Computed values

pristine (001) facet of C54-type TiSi$_2$, surface Ti atom (bonded to 7 Si, and to C of the adsorbate; level with the adsorbate-free surface's top heavy atom) beside intact adsorbed SiMe3(NHSiMe3), areal coverage of 0.64 per square nanometer | RPBE ΔSCF on r2SCAN+rVV10 geometries (remark: its lab check passed, but had no case like this; the thin slab distorts; the surface is metastable, as it has a lower form; a bond of the surface opens) | E$_B$(Ti 2p3/2) − E$_B$(substrate Ti 2p3/2) 0.52 eV
bare (100) face of TiN, surface Ti atom (bonded to 5 N, and to Cl of the adsorbate; 0.1 Å above the adsorbate-free surface's top heavy atom) beside adsorbed atomic Cl, areal coverage of 0.86 per square nanometer | RPBE ΔSCF on r2SCAN+rVV10 geometries (remark: its lab check passed, but had no case like this) | E$_B$(Ti 2p3/2) − E$_B$(substrate Ti 2p3/2) 0.44 eV